Computed values

At the hybrid DFT (HSE06) level, Mg₂Sn₃O₈ (P6₃mc) shows a lattice thermal conductivity in its best direction at 300 K by the Boltzmann equation in HSE06 of 13.89 W/(m K).
At the hybrid DFT (HSE06) level, Ca₃AlAs₃ (Pnma) shows a lattice thermal conductivity in its best direction at 300 K by the Boltzmann equation in HSE06 of 3.48 W/(m K).
At the HSE06+D3 level, ZrGeTe₄ (Cmc2₁) (temperature: 300) shows a lattice thermal conductivity in its best direction at 300 K by the Boltzmann equation in HSE06 of 7.02 W/(m K), a mean lattice thermal conductivity with one isotope of each element at 300 K by the Boltzmann equation in HSE06 of 4.08 W/(m K), a share of the heat-carrying phonons' scattering that is by four-phonon collisions at 300 K by the Boltzmann equation in HSE06 of 4.0 %, a free path beyond which half of the heat is carried at 300 K by the Boltzmann equation in HSE06 of 48.3 nm, a lattice thermal conductivity along a at 300 K by the Boltzmann equation in HSE06 of 7.02 W/(m K) and a lattice thermal conductivity along b at 300 K by the Boltzmann equation in HSE06 of 1.78 W/(m K).
According to hybrid DFT (HSE06), SrCa3O4 (Pm-3m) has a lattice thermal conductivity in its best direction at 300 K by the Boltzmann equation in HSE06 of 10.50 W/(m K).
According to hybrid DFT (HSE06), foordite (SnNb₂O₆) (temperature: 300) has a lattice thermal conductivity in its best direction at 300 K by the Boltzmann equation in HSE06 of 2.51 W/(m K), a mean lattice thermal conductivity with one isotope of each element at 300 K by the Boltzmann equation in HSE06 of 1.86 W/(m K), a share of the heat-carrying phonons' scattering that is by four-phonon collisions at 300 K by the Boltzmann equation in HSE06 of 20.9 %, a free path beyond which half of the heat is carried at 300 K by the Boltzmann equation in HSE06 of 2.5 nm, a lattice thermal conductivity along a at 300 K by the Boltzmann equation in HSE06 of 1.62 W/(m K) and a lattice thermal conductivity along b at 300 K by the Boltzmann equation in HSE06 of 1.61 W/(m K).
At the hybrid DFT (HSE06) level, ScGa(BO₃)₂ (R3̄) shows a lattice thermal conductivity in its best direction at 300 K by the Boltzmann equation in HSE06 of 14.52 W/(m K) and a rise in the lattice thermal conductivity in HSE06 at 300 K with one isotope of each element of 1.53 %.
According to hybrid DFT (HSE06), Ba₄TiO₆ (R3̄c) has a lattice thermal conductivity in its best direction at 300 K by the Boltzmann equation in HSE06 of 2.09 W/(m K).
According to hybrid DFT (HSE06), Ca3Se2S (Cc) (temperature: 300) has a lattice thermal conductivity in its best direction at 300 K by the Boltzmann equation in HSE06 of 4.13 W/(m K), a mean lattice thermal conductivity with one isotope of each element at 300 K by the Boltzmann equation in HSE06 of 3.96 W/(m K), a share of the heat-carrying phonons' scattering that is by four-phonon collisions at 300 K by the Boltzmann equation in HSE06 of 8.7 %, a free path beyond which half of the heat is carried at 300 K by the Boltzmann equation in HSE06 of 26.0 nm, a lattice thermal conductivity along a at 300 K by the Boltzmann equation in HSE06 of 4.00 W/(m K) and a lattice thermal conductivity along b at 300 K by the Boltzmann equation in HSE06 of 3.58 W/(m K).
According to hybrid DFT (HSE06), Sc₄Zr₃O₁₂ (P1̄) has a lattice thermal conductivity in its best direction at 300 K by the Boltzmann equation in HSE06 of 3.98 W/(m K).
At the hybrid DFT (HSE06) level, HgGa₄P₄Se (R3m) (temperature: 300) shows a lattice thermal conductivity in its best direction at 300 K by the Boltzmann equation in HSE06 of 7.73 W/(m K), a mean lattice thermal conductivity with one isotope of each element at 300 K by the Boltzmann equation in HSE06 of 5.84 W/(m K), a share of the heat-carrying phonons' scattering that is by four-phonon collisions at 300 K by the Boltzmann equation in HSE06 of 15.2 %, a free path beyond which half of the heat is carried at 300 K by the Boltzmann equation in HSE06 of 30.2 nm, a lattice thermal conductivity along a at 300 K by the Boltzmann equation in HSE06 of 7.73 W/(m K) and a lattice thermal conductivity along b at 300 K by the Boltzmann equation in HSE06 of 7.73 W/(m K).
According to hybrid DFT (HSE06), CaY₂Se₂S₂ (P2/m) (temperature: 300) has a lattice thermal conductivity in its best direction at 300 K by the Boltzmann equation in HSE06 of 6.75 W/(m K), a mean lattice thermal conductivity with one isotope of each element at 300 K by the Boltzmann equation in HSE06 of 5.29 W/(m K), a share of the heat-carrying phonons' scattering that is by four-phonon collisions at 300 K by the Boltzmann equation in HSE06 of 6.6 %, a free path beyond which half of the heat is carried at 300 K by the Boltzmann equation in HSE06 of 26.5 nm, a lattice thermal conductivity along a at 300 K by the Boltzmann equation in HSE06 of 5.68 W/(m K) and a lattice thermal conductivity along b at 300 K by the Boltzmann equation in HSE06 of 6.75 W/(m K).
At the hybrid DFT (HSE06) level, β-NaFeO2-type ZnGeN₂ shows a lattice thermal conductivity in its best direction at 300 K by the Boltzmann equation in HSE06 of 68.14 W/(m K) and a rise in the lattice thermal conductivity in HSE06 at 300 K with one isotope of each element of 7.7 %.
According to hybrid DFT (HSE06), CuInAl₄S₈ (F4̄3m) (temperature: 300) has a lattice thermal conductivity in its best direction at 300 K by the Boltzmann equation in HSE06 of 6.73 W/(m K), a mean lattice thermal conductivity with one isotope of each element at 300 K by the Boltzmann equation in HSE06 of 6.75 W/(m K), a share of the heat-carrying phonons' scattering that is by four-phonon collisions at 300 K by the Boltzmann equation in HSE06 of 5.3 %, a free path beyond which half of the heat is carried at 300 K by the Boltzmann equation in HSE06 of 98.8 nm, a lattice thermal conductivity along a at 300 K by the Boltzmann equation in HSE06 of 6.73 W/(m K) and a lattice thermal conductivity along b at 300 K by the Boltzmann equation in HSE06 of 6.73 W/(m K).
According to hybrid DFT (HSE06), schafarzikite-type MgSb₂O₄ has a lattice thermal conductivity in its best direction at 300 K by the Boltzmann equation in HSE06 of 5.84 W/(m K).
According to hybrid DFT (HSE06), Sc₂SiTe (P6₃/mmc) (temperature: 300, grain: 20) (remark: without scattering by electrons; metallic, and in good metals electrons carry most of the heat; the lattice part leaves out scattering by electrons, so may be too high) has a lattice thermal conductivity in its best direction at 300 K by the Boltzmann equation in HSE06 of 7.69 W/(m K), a mean lattice thermal conductivity with one isotope of each element at 300 K by the Boltzmann equation in HSE06 of 7.88 W/(m K), a lattice thermal conductivity along a at 300 K by the Boltzmann equation in HSE06 of 7.69 W/(m K), a lattice thermal conductivity along b at 300 K by the Boltzmann equation in HSE06 of 7.69 W/(m K) and a lattice thermal conductivity along c at 300 K by the Boltzmann equation in HSE06 of 7.31 W/(m K).
At the hybrid DFT (HSE06) level, spinel Na₂WO₄ shows a lattice thermal conductivity in its best direction at 300 K by the Boltzmann equation in HSE06 of 1.74 W/(m K).
At the hybrid DFT (HSE06) level, Ho₂MgTiO₆ (P2₁/c) shows a lattice thermal conductivity in its best direction at 300 K by the Boltzmann equation in HSE06 of 4.62 W/(m K).
According to hybrid DFT (HSE06), Lu₂ZrO₅ (C2/c) (temperature: 300) has a lattice thermal conductivity in its best direction at 300 K by the Boltzmann equation in HSE06 of 6.18 W/(m K), a mean lattice thermal conductivity with one isotope of each element at 300 K by the Boltzmann equation in HSE06 of 5.78 W/(m K), a share of the heat-carrying phonons' scattering that is by four-phonon collisions at 300 K by the Boltzmann equation in HSE06 of 5.0 %, a free path beyond which half of the heat is carried at 300 K by the Boltzmann equation in HSE06 of 50.9 nm, a lattice thermal conductivity along a at 300 K by the Boltzmann equation in HSE06 of 6.10 W/(m K) and a lattice thermal conductivity along b at 300 K by the Boltzmann equation in HSE06 of 5.54 W/(m K).
At the hybrid DFT (HSE06) level, SrNb₈O₁₄ (Pbam) (temperature: 300) shows a lattice thermal conductivity in its best direction at 300 K by the Boltzmann equation in HSE06 of 5.14 W/(m K), a mean lattice thermal conductivity with one isotope of each element at 300 K by the Boltzmann equation in HSE06 of 3.78 W/(m K), a share of the heat-carrying phonons' scattering that is by four-phonon collisions at 300 K by the Boltzmann equation in HSE06 of 10.3 %, a free path beyond which half of the heat is carried at 300 K by the Boltzmann equation in HSE06 of 20.0 nm, a lattice thermal conductivity along a at 300 K by the Boltzmann equation in HSE06 of 2.81 W/(m K) and a lattice thermal conductivity along b at 300 K by the Boltzmann equation in HSE06 of 3.29 W/(m K).
According to HSE06+D3, Ge3AsP2 (C2/m) (temperature: 300) has a lattice thermal conductivity in its best direction at 300 K by the Boltzmann equation in HSE06 of 32.82 W/(m K), a mean lattice thermal conductivity with one isotope of each element at 300 K by the Boltzmann equation in HSE06 of 20.18 W/(m K), a share of the heat-carrying phonons' scattering that is by four-phonon collisions at 300 K by the Boltzmann equation in HSE06 of 5.6 %, a free path beyond which half of the heat is carried at 300 K by the Boltzmann equation in HSE06 of 97.6 nm, a lattice thermal conductivity along a at 300 K by the Boltzmann equation in HSE06 of 8.86 W/(m K) and a lattice thermal conductivity along b at 300 K by the Boltzmann equation in HSE06 of 32.82 W/(m K).
According to hybrid DFT (HSE06), LiCaSb (Pnma) has a lattice thermal conductivity in its best direction at 300 K by the Boltzmann equation in HSE06 of 4.24 W/(m K).
According to hybrid DFT (HSE06), ZnInGaO₄ (R3m) (temperature: 300) has a lattice thermal conductivity in its best direction at 300 K by the Boltzmann equation in HSE06 of 25.33 W/(m K), a mean lattice thermal conductivity with one isotope of each element at 300 K by the Boltzmann equation in HSE06 of 23.20 W/(m K), a share of the heat-carrying phonons' scattering that is by four-phonon collisions at 300 K by the Boltzmann equation in HSE06 of 5.1 %, a free path beyond which half of the heat is carried at 300 K by the Boltzmann equation in HSE06 of 132.5 nm, a lattice thermal conductivity along a at 300 K by the Boltzmann equation in HSE06 of 25.33 W/(m K) and a lattice thermal conductivity along b at 300 K by the Boltzmann equation in HSE06 of 25.33 W/(m K).
According to hybrid DFT (HSE06), orthorhombic perovskite ScAlO₃ (temperature: 300) has a lattice thermal conductivity in its best direction at 300 K by the Boltzmann equation in HSE06 of 11.64 W/(m K), a mean lattice thermal conductivity with one isotope of each element at 300 K by the Boltzmann equation in HSE06 of 10.91 W/(m K), a share of the heat-carrying phonons' scattering that is by four-phonon collisions at 300 K by the Boltzmann equation in HSE06 of 7.9 %, a free path beyond which half of the heat is carried at 300 K by the Boltzmann equation in HSE06 of 35.3 nm, a lattice thermal conductivity along a at 300 K by the Boltzmann equation in HSE06 of 10.88 W/(m K) and a lattice thermal conductivity along b at 300 K by the Boltzmann equation in HSE06 of 10.11 W/(m K).
At the hybrid DFT (HSE06) level, BaAuO2 (C2/m) (temperature: 300) shows a lattice thermal conductivity in its best direction at 300 K by the Boltzmann equation in HSE06 of 5.48 W/(m K), a mean lattice thermal conductivity with one isotope of each element at 300 K by the Boltzmann equation in HSE06 of 3.63 W/(m K), a share of the heat-carrying phonons' scattering that is by four-phonon collisions at 300 K by the Boltzmann equation in HSE06 of 9.5 %, a free path beyond which half of the heat is carried at 300 K by the Boltzmann equation in HSE06 of 13.2 nm, a lattice thermal conductivity along a at 300 K by the Boltzmann equation in HSE06 of 5.46 W/(m K) and a lattice thermal conductivity along b at 300 K by the Boltzmann equation in HSE06 of 2.50 W/(m K).